Calculated properties

HSE06 gives tetragonal NO$_{2}$H$_{4}$F$_{5}$ (I-4) a theoretical direct band gap of 6.07 eV.
DD-RSH-CAM with spin-orbit coupling gives tetragonal ZnCuPS$_{4}$ (I-4) a theoretical VBM–CBM gap of 3.95 eV.
PBE gives cubic Au$_{2}$MgY (Fm-3m) a net magnetization of 0.00 Bohr magnetons per atom.
r2SCAN gives Na2PbSnF6 (R3) a high-frequency relative permittivity of 2.72, a lowest optical phonon frequency ω$_{opt}$(Γ) of 78 cm-1, a highest zone-centre vibrational frequency including the LO shift of 433 cm-1 and an average polar-mode frequency ⟨ω⟩ of 137 cm-1.
PBEsol, Reuss's bound at 300 K gives orthorhombic Ga$_{5}$Zn$_{2}$Au$_{4}$Ca$_{3}$ (Immm) a B$_{R}$ (300 K, PBEsol) of 73.5 GPa.
r2SCAN gives KTl (Cmce) a density of 5.04 g/cm³, a decomposition energy ΔE$_{d}$ (compound minus competing phases) of -9 meV/atom and a cohesive energy of 1.65 eV per atom.
r²SCAN+rVV10 predicts that GaO (Pnnm) has a density of 4.77 g/cm³, a decomposition energy ΔE$_{d}$ (compound minus competing phases) of 39 meV/atom and a cohesive energy of 4.69 eV per atom.
DD-r²SCANH with spin-orbit coupling gives BaSrTi2O6 (Cm) an offset of the lowest direct gap above the band gap computed with DD-r²SCANH of 0.26 eV.